The (10-10) face of Cu6La2Sr in P6/mmm (thickness t = 6.4 Å) was studied in HSE06, where its density of states within about 0.2 eV of the Fermi level equals 0.648 states/eV per atom.